According to r²SCAN, GaZn$_{3}$Rh$_{3}$ (space group Cmmm) has a mean Bader basin volume V$_{Bader}$ of Rh of 16.8 Å^3, a mean Bader basin volume V$_{Bader}$ of Zn of 12.8 Å^3 and a mean Bader basin volume V$_{Bader}$ of Ga of 13.2 Å^3.
At the r²SCAN level, Mn8Si (space group Fmm2) shows a mean Bader basin volume V$_{Bader}$ of Mn of 13.1 Å^3 and a mean Bader basin volume V$_{Bader}$ of Si of 16.8 Å^3.
At the r²SCAN level, Rh$_{5}$RuLa$_{8}$ (space group I$\bar{4}$) shows a mean Bader basin volume V$_{Bader}$ of La of 23.4 Å^3, a mean Bader basin volume V$_{Bader}$ of Ru of 29.2 Å^3 and a mean Bader basin volume V$_{Bader}$ of Rh of 29.1 Å^3.
At the r2SCAN+rVV10 level, Y8PdTe4Se3 (space group R-3m) shows a mean Bader basin volume V$_{Bader}$ of Y of 16.6 Å^3, a mean Bader basin volume V$_{Bader}$ of Pd of 35.4 Å^3, a mean Bader basin volume V$_{Bader}$ of Te of 40.0 Å^3 and a mean Bader basin volume V$_{Bader}$ of Se of 32.5 Å^3.